- MgZr$_3$N (Pmmm, no. 47), -2.4% strain applied along the [100] axis: r2SCAN+rVV10 electronic density of states near the Fermi level (within about 0.2 eV) 0.571 states/eV per atom
- HfV3CN2 (Imm2): r2SCAN+SOC electronic density of states near the Fermi level (within about 0.2 eV) 0.597 states/eV per atom